DFT results

When NaNb4O6 (No. 123) is calculated with r2SCAN, the magnetic moment is 0.00 μB per atom.
When Pb4PtS3 (No. 221) is calculated with r2SCAN, the magnetic moment is 0.00 μB per atom.
We ran r2SCAN on CsAuF4 (cesium tetrafluoroaurate) (No. 119) and found that its magnetic moment is 0.00 μB per atom.
When Sn2Sb2Te5 (P-3m1) is calculated with r2SCAN+rVV10, the magnetic moment is 0.00 μB per atom.
When PoTe (P-3m1) is calculated with r2SCAN, the magnetic moment is 0.00 μB per atom.
We ran r2SCAN+rVV10 on Cs3Au3P2 (No. 166) and found that its magnetic moment is 0.00 μB per atom.
When Pt2MnAl (No. 225) is calculated with r2SCAN (remark: the magnetic order is undecided), the magnetic moment is 0.00 μB per atom.
We ran r2SCAN on ZrRhSi (No. 189) and found that its magnetic moment is 0.00 μB per atom.
When GeS (germanium monosulfide) (No. 198) is calculated with r2SCAN+rVV10, the magnetic moment is 0.00 μB per atom.
When RaAl2F8 (I-42m) is calculated with r2SCAN, the magnetic moment is 0.00 μB per atom.
We ran r2SCAN+rVV10 on La3Sn (No. 221) and found that its magnetic moment is 0.16 μB per atom.
We ran r2SCAN+rVV10 on SeIBr2 (Imm2) and found that its magnetic moment is 0.00 μB per atom.